Computed values

| Crystal | Case | Functional | Remark | Result |
|---|---|---|---|---|
| H interstitial in 3:1:2 (In:W:Zn) amorphous In-W-Zn oxide | Fermi energy at EC, chemical potential set by ½H2 | DD-PBE0 | a learned potential made the glass; not checked against measurements; single trapped electrons weren't searched, and may be lower in hybrids | σ of the defect formation energy E^f over all sampled sites for q = +1 0.20 eV; σ of the defect formation energy E^f over all sampled sites for q = -1 0.49 eV; standard deviation σ of the site-resolved formation energies at charge -1 (hydridic H only at charge -1) 0.40 eV |
| amorphous indium niobium oxide (In:Nb = 5:1 in atomic ratio) with interstitial hydrogen | Fermi energy at EC, chemical potential set by ½H2 | DD-PBE0 | a learned potential made the glass; not checked against measurements; single trapped electrons weren't searched, and may be lower in hybrids; some of its traps are shallow in r2SCAN, and may ionise in a larger cell | σ of the defect formation energy E^f over all sampled sites for q = -1 0.39 eV |
| Cl on O's site in amorphous In-Ga-Zn oxide (In:Ga:Zn = 1:4:1) | Fermi level at the conduction band minimum, against ½Cl2 and ½O2 | HISS | a learned potential made the glass; not checked against measurements | σ of the defect formation energy E^f over all sampled sites for q = +1 0.49 eV |
| O-site vacancy in amorphous quaternary In–Ga–Zn–O, In:Ga:Zn = 4:1:1 | Fermi energy at EC, chemical potential set by ½O2 | HISS | a learned potential made the glass; not checked against measurements | σ of the defect formation energy E^f over all sampled sites for q = +2 0.57 eV |
| H interstitial in 3:1:2 (In:Sn:Zn) amorphous In-Sn-Zn oxide | Fermi energy at EC, chemical potential set by ½H2 | HISS | a learned potential made the glass; not checked against measurements | σ of the defect formation energy E^f over all sampled sites for q = +1 0.21 eV; standard deviation σ of the site-resolved formation energies at charge -1 (hydridic H only at charge -1) 0.31 eV |
| vacant O site in amorphous Sn–Zn oxide (Sn:Zn = 1:2) | Fermi energy at EC, chemical potential set by ½O2 | DD-PBE0 | a learned potential made the glass; not checked against measurements | σ of the defect formation energy E^f over all sampled sites for q = +2 0.86 eV |
| an O vacancy holding one H in amorphous In-Sn oxide (In:Sn = 5:1) | Fermi level at the conduction band minimum, against ½O2 and ½H2 | DFT-HSE06 | a learned potential made the glass; not checked against measurements; some of its traps are shallow in r2SCAN, and may ionise in a larger cell; at some sites another trap is over 1 eV lower | σ of the defect formation energy E^f over all sampled sites for q = -1 0.77 eV |
| single Cl-for-O substitution in a low-density model of amorphous InGaZnO4 at 5.24 g/cm³ | EF at the CBM, chemical potentials referenced to ½Cl2 and ½O2 | DFT-r2SCAN | a learned potential made the glass; not checked against measurements | σ of the defect formation energy E^f over all sampled sites for q = +1 0.28 eV |
| an O vacancy in amorphous In-Ga-Mg oxide (In:Ga:Mg = 1:1:1) | Fermi level at the conduction band minimum, against ½O2 | DFT-HSE06 | a learned potential made the glass; not checked against measurements | σ of the defect formation energy E^f over all sampled sites for q = +2 0.60 eV |
| an O vacancy holding one H in amorphous In-Y oxide (In:Y = 5:1) | Fermi level at the conduction band minimum, against ½O2 and ½H2 | HISS | a learned potential made the glass; not checked against measurements; some of its traps are shallow in r2SCAN, and may ionise in a larger cell | σ of the defect formation energy E^f over all sampled sites for q = -1 0.40 eV |